DFT results

DFT (r2SCAN) run on orthorhombic RuCa2O5 (space group P212121, #19) finished: atomic volume = 12 Å^3/atom
DFT (r2SCAN) run on monoclinic Ge2TaO6 (space group P21/c, #14) finished: atomic volume = 11 Å^3/atom
r2SCAN+rVV10 run on SrLuAuTe3 (space group Cmcm) finished: atomic volume = 29 Å^3/atom
DFT (r2SCAN) run on orthorhombic SnCuW2 (space group Pmm2, #25) finished: atomic volume = 18 Å^3/atom
DFT (r2SCAN) run on tetragonal ZnFe2Mn (space group P4/mmm, #123) finished: atomic volume = 13 Å^3/atom
DFT (r2SCAN) run on monoclinic MnBeF6 (space group P21/m, #11) finished: atomic volume = 13 Å^3/atom
r2SCAN+rVV10 run on monoclinic Ir2Au2Te5 (space group Pm, #6) finished: atomic volume = 24 Å^3/atom
DFT (r2SCAN) run on orthorhombic RuMg3O5 (space group Pmmm, #47) finished: atomic volume = 12 Å^3/atom
DFT (r2SCAN) run on tetragonal Co2Cu4Tl2S5 (space group I4/mmm, #139) finished: atomic volume = 18 Å^3/atom
HSEsol run on cubic CaSr3H6F2 (space group F-43m, #216) finished: atomic volume = 15 Å^3/atom
DFT (r2SCAN) run on orthorhombic IrCuO3 (space group P21212, #18) finished: atomic volume = 11 Å^3/atom
r2SCAN+rVV10 run on Cr2WSe5 (space group P312) finished: atomic volume = 21 Å^3/atom
r2SCAN+rVV10 run on monoclinic Cu2PdSb2 (space group P21/m, #11) finished: atomic volume = 18 Å^3/atom
DFT (r2SCAN) run on orthorhombic gallium tantalate (space group Pnc2, #30), treated as non-magnetic finished: atomic volume = 11 Å^3/atom
r2SCAN+rVV10 run on rhombohedral ZnSbCl7 (space group R3m, #160) finished: atomic volume = 28 Å^3/atom
r2SCAN+rVV10 run on orthorhombic ZrFe2S7 (space group Pmn21, #31) finished: atomic volume = 17 Å^3/atom